Calculated properties

- gaseous AlMeEt, name: ethyl(methyl)aluminium: CCSD(T)//ωB97X-D3(BJ) (remark: not checked against measurements) vertical IE 6.91 eV, vertical EA 0.74 eV, adiabatic electron affinity 1.03 eV, vertical detachment energy of the anion 1.23 eV
- gaseous IF7, name: iodine heptafluoride: r2SCAN-D4//ωB97X-D3(BJ) (remark: not checked against measurements) vertical IE 12.92 eV, adiabatic ionization energy (AIE) with the cation as a loose complex of fragments 11.95 eV, vertical EA 3.49 eV, adiabatic electron affinity 4.98 eV, vertical detachment energy of the anion 5.46 eV
- gaseous Ga(EtCp)Me2, name: (ethylcyclopentadienyl)dimethylgallium: ωB97M-V//ωB97X-D3(BJ) (remark: not checked against measurements) vertical IE 7.99 eV, adiabatic ionisation energy to the rearranged cation 7.33 eV, adiabatic electron affinity 0.12 eV, vertical detachment energy of the anion 1.18 eV
- gaseous NI, name: nitrogen monoiodide: ωB97M-V//ωB97X-D3(BJ) (remark: not checked against measurements; spin-contaminated) vertical IE 9.88 eV, first adiabatic ionization energy 9.83 eV, vertical photodetachment energy of the anion (loosely associated fragments) 2.86 eV
- gaseous SbOCl3, name: trichlorooxoantimony: ωB97M-V//ωB97X-D3(BJ) (remark: not checked against measurements) vertical IE 10.81 eV, first adiabatic ionization energy 10.15 eV, vertical EA 1.84 eV, adiabatic electron affinity 3.07 eV, vertical detachment energy of the anion 4.30 eV
- gaseous GaMe2(GeH3), name: (germyl)dimethylgallium: r2SCAN-D4//ωB97X-D3(BJ) (remark: not checked against measurements) vertical IE 8.80 eV, first adiabatic ionization energy 7.99 eV, adiabatic electron affinity 0.57 eV, vertical detachment energy of the anion 1.33 eV
- gaseous Rh(hfac)(cod), name: (1,5-cyclooctadiene)(hexafluoroacetylacetonato)rhodium: ωB97M-V//ωB97X-D3(BJ) (remark: not checked against measurements) vertical IE 7.76 eV, first adiabatic ionization energy 7.50 eV, vertical EA 0.94 eV, adiabatic electron affinity 1.42 eV, vertical detachment energy of the anion 1.78 eV
- gaseous InMe(SiH3), name: methyl(silyl)indium: r2SCAN-D4//ωB97X-D3(BJ) (remark: not checked against measurements) vertical IE 6.88 eV, first adiabatic ionization energy 6.00 eV, vertical EA 0.94 eV, adiabatic electron affinity 1.56 eV, vertical detachment energy of the anion 1.86 eV